Computed values

rev-vdW-DF2 run on orthorhombic GaB₃N₂As₂ (space group Pmm2, #25), P = 4 GPa (remark: doubtful: the gap is so narrow that the bands may be inverted) finished: hole mass (harmonic mean over directions) = 0.223 m_e
MACE-MPA-0 (machine-learned potential) run on monoclinic In₂GeSiO₇ (space group Cm, #8), biaxial ε∥ = -0.75%, (100) plane finished: lowest optical phonon at the zone centre (negative if imaginary) = 95.02 cm⁻¹